Computed values

We ran r2SCAN+U on CaMnP2O7 (P-1, #2) and found that its 11 component of the elastic stiffness tensor in Voigt notation is 72.6 GPa, its 12 component of the elastic stiffness tensor in Voigt notation is 45.2 GPa, its 13 component of the elastic stiffness tensor in Voigt notation is 58.6 GPa, its 22 component of the elastic stiffness tensor in Voigt notation is 175 GPa, its 23 component of the elastic stiffness tensor in Voigt notation is 46.0 GPa and its 33 component of the elastic stiffness tensor in Voigt notation is 163 GPa.
We ran r2SCAN+rVV10 on K2PaI2Br4 (C2/m, #12) and found that its electron effective mass m* is 9.90 m_e.
We ran r2SCAN shifted to the HSE06 gap on Rb3NpF6 (P21/c, #14) and found that its long-wavelength refractive index is 1.46, its ε_inf is 2.13, its index of refraction at 589 nm is 1.47, its double refraction at long wavelengths is 0.024, its Δn at 589 nm is 0.031 and its optical absorption edge at 1 μm⁻¹ (direct transitions only) is 4.51 eV.
When CaGeSeO6 (P-31c, #163) is calculated with r²SCAN, the 11 component of the elastic stiffness tensor in Voigt notation is 309 GPa, the 12 component of the elastic stiffness tensor in Voigt notation is 123 GPa, the 13 component of the elastic stiffness tensor in Voigt notation is 59.4 GPa, the 33 component of the elastic stiffness tensor in Voigt notation is 152 GPa, the 44 component of the elastic stiffness tensor in Voigt notation is 53.0 GPa and the 15 component of the elastic stiffness tensor in Voigt notation is 21.4 GPa.
When Y2Fe3Ir (P63/mmc, #194) is calculated with r²SCAN, the 450 nm reflectance is 52 %, the 550 nm reflectance is 50 %, the 633 nm reflectance is 57 % and the 650 nm reflectance is 58 %.
We ran r2SCAN+rVV10 on Li2HfCl6 (P-31c) and found that its electric field gradient Vzz at Hf is 2.80 ×10²¹ V/m², its asymmetry parameter of the electric field gradient at Hf is 0.00, its size of the Hf NMR quadrupolar coupling CQ is 228 MHz, its highest Hf NQR frequency is 48.8 MHz, its electric field gradient Vzz at Cl is 4.82 ×10²¹ V/m² and its asymmetry parameter of the electric field gradient at Cl is 0.11.
When Pd2HfGe (Cmcm, #63) is calculated with r²SCAN, the absorption cross section per particle volume (C_abs/V) for a small sphere immersed in water, 400 to 700 nm is 13 μm²/μm³ and the absorption cross section per particle volume (C_abs/V) for a small sphere immersed in water, 700 to 1350 nm is 5.5 μm²/μm³.
We ran r²SCAN on Y3Ir2Cu2Si4 (Immm, #71) and found that its 11 component of the elastic stiffness tensor in Voigt notation is 218 GPa, its 12 component of the elastic stiffness tensor in Voigt notation is 87.3 GPa, its 13 component of the elastic stiffness tensor in Voigt notation is 85.1 GPa, its 22 component of the elastic stiffness tensor in Voigt notation is 277 GPa, its 23 component of the elastic stiffness tensor in Voigt notation is 79.7 GPa and its 33 component of the elastic stiffness tensor in Voigt notation is 249 GPa.
We ran r²SCAN on Y4NiPt3 (Pm, #6) and found that its 11 component of the elastic stiffness tensor in Voigt notation is 150 GPa, its 12 component of the elastic stiffness tensor in Voigt notation is 101 GPa, its 13 component of the elastic stiffness tensor in Voigt notation is 70.3 GPa, its 22 component of the elastic stiffness tensor in Voigt notation is 141 GPa, its 23 component of the elastic stiffness tensor in Voigt notation is 92.8 GPa and its 33 component of the elastic stiffness tensor in Voigt notation is 120 GPa.
We ran r²SCAN on LaNb6Sn6 (P6/mmm) and found that its calculated bandgap energy is 0.00 eV.
When YMgInTe3 (Cmcm) is calculated with r2SCAN+rVV10 (remark: elastically unstable), the crystal density is 5.24 g/cc.
We ran r2SCAN+rVV10 on MgPSeS2 (C2/m, #12) and found that its shear modulus of elasticity is 17.6 GPa, its E is 43.8 GPa, its Poisson's coefficient ν is 0.24, its crystal density is 2.98 g/cc, its bulk modulus (K) is 22.5 GPa and its universal anisotropy is 6.0.
We ran r2SCAN+rVV10 on C3H8N4O2S (P21/c, #14) and found that its electric field gradient Vzz at S is 21.1 ×10²¹ V/m², its asymmetry parameter of the electric field gradient at S is 0.55, its size of the S NMR quadrupolar coupling CQ is 35.5 MHz and its highest S NQR frequency is 18.6 MHz.
When Ti2Rh (Cmcm, #63) is calculated with r²SCAN, the minimum titanium–rhodium bond distance d_min is 2.68 angstrom.
When BaGd2Sc2O7 (P42/mnm, #136) is calculated with r²SCAN, the electron density-of-states effective mass is 1.5 m_e, the 300 K effective density of conduction-band states NC is 4.7e+19 per cm³, the splitting between the lowest CB and the next like-spin CB is 0.00 eV, the effective mass of holes is 4.9 m_e, the hole DOS mass mdh is 8.1 m_e and the Nv at 300 K is 5.8e+20 per cm³.
We ran r2SCAN+rVV10 shifted to the HSE06 gap on RbHg2F (Cmcm) and found that its calculated E_onset − Eg is 1.35 eV, its optical absorption edge at 10 μm⁻¹ (direct transitions only) is 2.26 eV, its 589 nm absorption coefficient due to k-conserving transitions is 8.5 per μm and its maximum theoretical PV efficiency for a 0.5-micrometer-thick absorber (direct absorption only) is 4.0 %.
We ran HSE on K3Sc2PaSe6 (C2/m) and found that its calculated bandgap energy is 0.00 eV.
We ran r²SCAN on Ti3NiPd3As4 (Pm, #6) and found that its 46 component of the elastic stiffness tensor in Voigt notation is -1.2 GPa.
When Sr2Au4In3Sn (P-4m2, #115) is calculated with r²SCAN, the N(EF) with SOC is 0.39 per eV per atom.
When LaRh3Bi (Imma) is calculated with r²SCAN, the average net Bader charge per La atom is 1.45 e, the average net Bader charge per Rh atom is -0.51 e and the average net Bader charge per Bi atom is 0.08 e.
When Y2AgGe (Amm2, #38) is calculated with r²SCAN, the ε″ (interband, 3 eV) is 8.6 and the ε″ (interband, 5 eV) is 11.
When RbOCN (Ima2, #46) is calculated with r²SCAN, the ΔE_hull is 29 meV atom⁻¹, the cohesive energy (E_coh) is 5.08 eV per atom and the crystal density is 2.91 g/cc.
We ran r2SCAN+rVV10 on C10H9BrCuNS (P-1, #2) and found that its average Bader volume of N is 10.8 Å^3, its average Bader volume of H is 6.2 Å^3, its average Bader volume of Cu is 18.3 Å^3, its average Bader volume of C is 10.7 Å^3, its average Bader volume of S is 26.8 Å^3 and its average Bader volume of Br is 36.3 Å^3.
When AgGa3Al6 (Cmc21, #36) is calculated with r²SCAN, the average net Bader charge per Ag atom is -1.15 e, the average net Bader charge per Ga atom is -0.79 e and the average net Bader charge per Al atom is 0.59 e.